r2SCAN+rVV10 run on ruthenium (0001) surface with a quarter monolayer of oxygen adsorbed at hcp sites in a (2×2) pattern, reaction N2H4 → NHNH2* + H* (dissociative adsorption), cell cross-section 1.01 nm² parallel to the surface finished: d(H–N) at the TS (bond cleaved) = 1.35 angstrom, lower bound on the imaginary vibrational wavenumber of the transition state = 943 1/cm
r2SCAN+rVV10 run on hydroxylated monoclinic HfO2(-111), with 2.3 terminal OH and 2.3 bridging OH per nm², reaction O-H* + Hf(NMe2)4 → O-Hf(NMe2)3* + HNMe2 (Hf(NMe2)4 = tetrakis(dimethylamido)hafnium), 1.31 nm² cell finished: H–N separation at the saddle point for the bond that forms = 1.37 angstrom, Hf–O separation at the saddle point for the bond that forms = 2.15 angstrom, d_TS(O–H) of the bond cleaved in the reaction = 1.17 angstrom, d_TS(Hf–N) of the bond cleaved in the reaction = 2.24 angstrom, lower bound on the magnitude of the imaginary vibrational frequency at the transition state = 691 1/cm, ZPE correction to the transition-state energy, relative to the separated reactants = 0.15 eV
r2SCAN+rVV10 run on β-Si3N4(0001) with 6.0 surface NH2 and 6.0 surface NH species per square nanometre, reaction N-H* + SiMe3(NMe2) → N-SiMe3* + HNMe2 (first ligand exchange), cell cross-section 1.50 nm² parallel to the surface finished: TS distance between the H and N atoms that become bonded = 1.08 angstrom, TS distance between the Si and N atoms that become bonded = 2.34 angstrom, d(N–H) at the TS (bond cleaved) = 1.67 angstrom, d(Si–N) at the TS (bond cleaved) = 1.90 angstrom, lower bound on the imaginary vibrational wavenumber of the transition state = 143 1/cm
r2SCAN+rVV10 run on hydroxylated ZrO2 (monoclinic) (001), 7.5 bridging OH/nm^2, reaction O-Hf(NEtMe)3* + H2O → O-Hf(NEtMe)2(OH)* + HNEtMe (co-reactant's ligand exchange; following O-H* + Hf(NEtMe)4 → O-Hf(NEtMe)3* + HNEtMe; the grafted Hf is bonded to two O and one OH of the surface), cell cross-section 1.07 nm² parallel to the surface finished: TS distance between the H and N atoms that become bonded = 1.61 angstrom, TS distance between the Hf and O atoms that become bonded = 2.86 angstrom, d(O–H) at the TS (bond cleaved) = 1.02 angstrom, d(Hf–N) at the TS (bond cleaved) = 2.21 angstrom, lower bound on the imaginary vibrational wavenumber of the transition state = 91 1/cm
r2SCAN+rVV10 run on amorphous Al2O3 with 7.2 OH/nm², reaction C6H5FN* + H* → FC6H4NH2 at a full inhibitor layer of FC6H4NH2 (bound by FC6H4NH2 + OH* → C6H5NF* + H2O; 3.6 per nm²), cell footprint 1.11 nm² (remark: one patch of a glass that a learned potential made; the slab has a lower form) finished: H–N separation at the saddle point for the bond that forms = 1.40 angstrom, d_TS(O–H) of the bond cleaved in the reaction = 1.24 angstrom, d_TS(N–Al) of the bond cleaved in the reaction = 1.99 angstrom, lower bound on the magnitude of the imaginary vibrational frequency at the transition state = 1177 1/cm, zero-point energy (ZPE) correction to the activation barrier = -0.09 eV
r2SCAN+rVV10 run on methyl-terminated amorphous SiO2 with residual OH (2.8 Si-CH3 and 1.4 OH per nm²), a model of SiOCH, reaction O-H* + Ta(NtBu)(NMe2)3 → O-Ta(NHtBu)(NMe2)3* (Ta(NtBu)(NMe2)3 = (tert-butylimido)tris(dimethylamido)tantalum), cell footprint 1.45 nm² (remark: one patch of a glass that a learned potential made; the slab may have a lower form) finished: H–N separation at the saddle point for the bond that forms = 1.21 angstrom, Ta–O separation at the saddle point for the bond that forms = 2.97 angstrom, d_TS(O–H) of the bond cleaved in the reaction = 1.29 angstrom, lower bound on the magnitude of the imaginary vibrational frequency at the transition state = 475 1/cm
r2SCAN+rVV10 run on NH/TiN(111) (1 ML, adsorbed at the next-layer N sites), reaction N-H* + Hf(NMe2)4 → N-Hf(NMe2)3* + HNMe2 (Hf(NMe2)4 = tetrakis(dimethylamido)hafnium), cell footprint 0.93 nm² (remark: crowded by its periodic images) finished: H–N separation at the saddle point for the bond that forms = 1.27 angstrom, Hf–N separation at the saddle point for the bond that forms = 2.40 angstrom, d_TS(N–H) of the bond cleaved in the reaction = 1.28 angstrom, d_TS(Hf–N) of the bond cleaved in the reaction = 2.21 angstrom, lower bound on the magnitude of the imaginary vibrational frequency at the transition state = 719 1/cm, ZPE correction to the transition-state energy, relative to the separated reactants = 0.00 eV
r2SCAN+rVV10 run on Si(100) (2×1) surface with two H per dimer, one on each dimer atom, reaction Si-H* + Hf(NEt2)4 → Si-Hf(NEt2)3* + HNEt2 (ligand exchange on a hydrogen-ended surface), cell cross-section 1.18 nm² parallel to the surface (remark: crowded by its periodic images) finished: TS distance between the H and N atoms that become bonded = 1.33 angstrom, TS distance between the Hf and Si atoms that become bonded = 4.44 angstrom, d(Si–H) at the TS (bond cleaved) = 1.83 angstrom, d(Hf–N) at the TS (bond cleaved) = 2.16 angstrom, lower bound on the imaginary vibrational wavenumber of the transition state = 967 1/cm